DFT results

HfPtO4 [No. 13] | r²SCAN | calculated band gap 1.42 eV
TaCu5O6 [No. 2] | r2SCAN+U with the gap of HSE06, with independent particles | film's extinction coefficient k at 193 nm 1.53 | film's refractive index n at 193 nm 1.94
BeMg2N2 [No. 166] | r²SCAN | magnetic moment 0.00 μB/atom
WVCl6 [No. 162] | r2SCAN+U+rVV10 | largest atomic moment 1.91 μB | magnetisation 0.00 T | lead of parallel spins over the best other order -9 meV per magnetic atom
Nb2AlGdO6 [No. 5] | r²SCAN (remark: the magnetic order is undecided) | largest atomic moment 6.86 μB | magnetisation 0.66 T | lead of parallel spins over the best other order 0.0 meV per magnetic atom
LiNaC12 [No. 71] | linear response in PBEsol | electron-phonon coupling λ 0.38
VF2 [No. 61] | r²SCAN | formation energy -3.01 eV/atom
Sc2CaSe4 [No. 10] | phonons at Γ and the response to a field (r2SCAN+rVV10) | static permittivity, as AMSET was given it 16.1 | polar phonon's effective energy 35 meV
(01-12) Ta2YCaO3N3 surface [No. 146] | r²SCAN | surface energy 1.55 J/m2
La2MoO6 [I41/acd], (114) surface | r²SCAN | surface energy 0.70 J/m2
(11-20) HgAs2O6 surface [No. 162] | r²SCAN | surface energy 0.67 J/m2
GeSi3C4 [Pmn21] | r²SCAN | electronic permittivity by r2SCAN 6.87
KNb2O4F2 [P3221] | r²SCAN | root-mean-square Fermi velocity 4.56 10⁵ m/s | plasma frequency along a 3.19 eV | plasma frequency along b 3.19 eV | plasma frequency along c 3.12 eV
(11-24) ScBC surface [No. 194] | r²SCAN | surface energy 1.98 J/m2
SF7B [No. 195], spin polarization neglected | r2SCAN+rVV10 | formation energy -2.37 eV/atom [expt.: SF7B (phase not stated): formation enthalpy = -2025 kJ/mol (298 K)]
CuBiTe2 [No. 160], temperature: 300, bands: hse06, doping: 20 | Boltzmann transport in two models of scattering (r2SCAN's bands fitted to HSE06's, with spin-orbit coupling) | two-signed Seebeck coefficient at 300 K 0.0 μV/K
Ta8Ag7NaO24 [No. 6] | r²SCAN | shear modulus 68 GPa | Young's modulus 181 GPa
LiMgGeSi2N5 [P21], (10-1) surface | r²SCAN | ionization potential 4.39 eV
Na4Li2Fe3P4O16 [No. 2] | r2SCAN+U, with HSE06's ε∞ | highest vibration at Γ, with the longitudinal shift 1143 cm⁻¹ | polar coupling factor 1/ε∞ − 1/ε0 0.296
Al3MnGd2 [No. 166] | r²SCAN | shear modulus 62 GPa | Young's modulus 146 GPa
TiZr2S3Br3 [No. 59] | r2SCAN+rVV10 | shear modulus 28 GPa | Young's modulus 67 GPa
Pb4Bi2Te [R-3m] | r²SCAN | width of the hyperbolic range of photon energy 0.00 eV | chroma C* 1 | lightness L* 93 | redness a* -1 | yellowness b* 0.0 | share of sunlight that a flat surface absorbs 22 %
IrSb [No. 194] | GGA-PBEsol | shear modulus 65 GPa | Young's modulus 174 GPa
SbAs3O6 [No. 212] | HSE | volume 19.2 Å³/atom